Calculated properties

Crystal; Method; VBM of LaSeF relative to BaTiO₃ [eV]; CBM of LaSeF relative to BaTiO₃ [eV]
P63/mmc LaSeF(10-10) on P4mm BaTiO3(110), fit 3; r2SCAN+rVV10 with HSE06 band edges; 2.10; 1.27